DFT results

rev-vdW-DF2 predicts that a single SnS2 sheet placed on a single polar sheet of CuBiP2S6 (cells: √3×√3 on 1×1, rotation: 30°, strained to fit: polar layer, its dipole: away from SnS2, its contact side: without Cu) (remark: not checked against measurements) has a valence band offset (SnS2's edge minus the polar layer's) of -0.455 eV, a valence band edge of SnS2 relative to the vacuum below the polar layer of -6.576 eV, a conduction band offset (SnS2's edge minus the polar layer's) of -0.971 eV and a conduction band edge of SnS2 relative to the vacuum below the polar layer of -5.058 eV.
optB86b-vdW predicts that single-layer ZrS2 stacked on polar single-layer Al2Se3 with the α-In2Se3 structure (1×1-on-1×1 heterostructure, misfit strain in the polar layer, its tetrahedral side in contact, its dipole directed toward ZrS2) (remark: not checked against measurements; rough, as the gap is nearly or fully closed) has a valence band offset (ZrS2's edge minus the polar layer's) of -1.139 eV, a valence band edge of ZrS2 relative to the vacuum below the polar layer of -7.444 eV, a conduction band offset (ZrS2's edge minus the polar layer's) of -1.577 eV and a conduction band edge of ZrS2 relative to the vacuum below the polar layer of -6.347 eV.
rev-vdW-DF2 gives a single HfS2 sheet placed on a single polar sheet of CuInP2Se6 (HfS2(√3×√3)/polar layer(1×1), interlayer twist 30°, polar layer strained to commensurability, its Cu side at the interface, its dipole toward the interface) (remark: not checked against measurements; rough, as the gap is nearly or fully closed) a valence band offset (HfS2's edge minus the polar layer's) of -1.057 eV, a valence band edge of HfS2 relative to the vacuum below the polar layer of -6.706 eV, a conduction band offset (HfS2's edge minus the polar layer's) of -0.875 eV and a conduction band edge of HfS2 relative to the vacuum below the polar layer of -5.516 eV.